{"compound": "Au", "space_group": "Fm-3m", "system": "interstitial H at the 1/2⟨110⟩ edge dislocation, Burgers vector 1/2⟨110⟩, line along ⟨112⟩, glide plane (111), one defect per 10.0 Å of line", "method": "DFT (PBEsol)", "shortest interatomic distance to H in the bulk crystal [Å]": 1.87, "Lowdin charge of H, bulk [e]": -0.23}